Calculated properties

Calculations on the reaction H(g) + Cl* → HCl(g) (abstraction by a radical) at a surface Si atom on Cl-covered Si(111) (1.15 nm² cell) with r2SCAN+rVV10 yield a zero-point correction to E$_a$ from the adsorbed state of -0.01 eV, a ΔZPE of the transition state relative to the separated reactants of 0.02 eV, a zero-point energy correction to the adsorption energy before reaction of 0.02 eV and a change in the reaction energy on including ZPE, for separated reactants going to separated products of 0.14 eV.